DFT results

With r2SCAN+rVV10, we obtain for GaMgAgSe3 (space group I-42d) a net moment of 0.0 μB/atom.
Calculations on PbGe2O6 (space group P-31m) with r²SCAN yield a net moment of 0.0 μB/atom.
Calculations on Mn3Rb2Br8 (space group R-3m) with r2SCAN+U+rVV10 (remark: the magnetic order is undecided) yield a net moment of 1.2 μB/atom.
Calculations on LaNa3O3 (space group Pm-3m) with r²SCAN yield a net moment of 0.0 μB/atom.
With r²SCAN, we obtain for LiZn3Ga (space group P21/m) a net moment of 0.0 μB/atom.
Calculations on InZr4Ge7 (space group I-4m2) with r²SCAN yield a net moment of 0.0 μB/atom.
Calculations on TiCu3 (space group Pmmn) with r²SCAN yield a net moment of 0.0 μB/atom.
With r2SCAN+U, we obtain for MnBa2TeO6 (space group Fm-3m) a net moment of 0.0 μB/atom.
Calculations on AgRbPS3 (space group P-1) with r²SCAN yield a net moment of 0.0 μB/atom.
With r²SCAN, we obtain for Ho5SiSe5 (space group C2/m) (remark: 4f moments left out) a net moment of 0.0 μB/atom.
Calculations on pyrochlore scandium pyrogermanate with r²SCAN yield a net moment of 0.0 μB/atom.
Calculations on Cu2La3 (space group R-3) with r²SCAN (remark: the magnetic order is undecided) yield a net moment of 0.1 μB/atom.
Calculations on rock-salt strontia (space group Fm-3m) with r2SCAN+rVV10 yield a net moment of 0.0 μB/atom.
Calculations on chalcopyrite lithium aluminum telluride with r²SCAN yield a net moment of 0.0 μB/atom.
Calculations on AlCo2Pa2 (space group P4/mbm) with r²SCAN yield a net moment of 0.0 μB/atom.
Calculations on ZnZrCl6 (space group P-31c) with r2SCAN+rVV10 yield a net moment of 0.0 μB/atom.
Calculations on CoTiZr (space group Imma) with GGA-PBEsol yield a net moment of 0.0 μB/atom.
With r²SCAN, we obtain for CuAl2-type Ta2Ni (space group I4/mcm) a net moment of 0.0 μB/atom.
With r²SCAN, we obtain for Sn7Zr3O20 (space group Cmmm) a net moment of 0.0 μB/atom.
Calculations on InY4N3 (space group Cmcm) with r²SCAN (remark: the magnetic order is undecided) yield a net moment of 0.1 μB/atom.
With r²SCAN, we obtain for Ga3Ta5 (space group I4/mcm) a net moment of 0.0 μB/atom.
Calculations on TaTe5 (space group Cmcm) with rev-vdW-DF2 yield a net moment of 0.0 μB/atom.
Calculations on Ho3GaTe2 (space group Immm) with r2SCAN+rVV10 (remark: 4f moments left out) yield a net moment of 0.0 μB/atom.
With HSE06+D3, we obtain for BiSbTe3 (space group Pnma) a net moment of 0.0 μB/atom.